{"compound": "molybdenite (MoS₂)", "space_group": "P6₃/mmc", "system": "defect pair of substitutional selenium on the sulfur site and the hydrogen interstitial, 2H polytype, at the measured lattice, charge +1, atom: Mo with 5 S at 2.37 to 2.40 Å and 1 Se at 2.53 Å, 2.5 Å from the defect", "method": "HSE06 ΔSCF on r²SCAN geometries", "remark": "such values missed their lab check, which had only other elements", "Mo 3d core-level shift (CLS) referenced to the ideal bulk crystal [eV]": 0.37}
{"compound": "Mo(110)/a-Al₂O₃/Mo(110) MIM structure with 6.2 added oxygen atoms per nm²", "system": "Mo atom (bonded to 1 H at 1.89 Å and 8 Mo at 2.62 to 3.19 Å; bonded to the added H; in the electrode's outer plane) at H on O's site (1.0 Å outside the electrode's outer plane) in a stack", "method": "LAK ΔSCF on r²SCAN geometries", "remark": "atoms' shifts narrowly missed their lab check; one small model of the interface; the stack has a lower, rebuilt form", "EB(Mo 3d, with defect) − EB(Mo 3d, same atom without defect) [eV]": -0.10}